First-principles data

## InPd4Sb3 (Imm2), (010) surface, 11.2 Å film
r2SCAN results
E_surf: 1.08 J/m^2

## Nb8Mn (I4/mmm), (100) surface, 19.3 Å film
optB88-vdW results
remark: doubtful: it includes the strain energy of another functional's geometry
E_surf: 2.57 J/m^2

## BiO2 (C2/c), (001) surface, 14.6 Å film
SevenNet-0 (machine-learned potential) results
E_surf: 0.82 J/m^2

## CaPSe3 (P2_1/c, monoclinic), (1 0 0) slab, 11.3 Å film
PBEsol results
E_surf: 0.25 J/m^2

## BaAuO2 (R-3m, rhombohedral), (11-20) slab, 4.2 Å film
r2SCAN results
E_surf: 0.41 J/m^2

## Sc4Au3Sn (R-3m), (10-10) surface, 6.9 Å film
PET-MAD-S 1.6 (machine-learned potential) results
E_surf: 1.28 J/m^2

## CuZrP2 (P4/nmm), (100) surface, 8.9 Å film
LDA results
remark: doubtful: it includes the strain energy of another functional's geometry
E_surf: 1.69 J/m^2

## LaYO2 (R-3m, rhombohedral), (10-10) slab, 11.0 Å film
HSE12s results
remark: doubtful: it includes the strain energy of another functional's geometry
E_surf: 0.76 J/m^2